Simulation summary

r2SCAN+rVV10 run on LiCuTe (F-43m) finished: density = 5.57 g/cm³, decomposition energy ΔE_d (compound minus competing phases) = 84 meV atom⁻¹, cohesive energy (E_coh) = 3.29 eV atom⁻¹
r2SCAN run on Hf3WC4 (R-3m) finished: density = 13.43 g/cm³, decomposition energy ΔE_d (compound minus competing phases) = 67 meV atom⁻¹, cohesive energy (E_coh) = 7.98 eV atom⁻¹, DOS(E_F) = 0.21 per eV per atom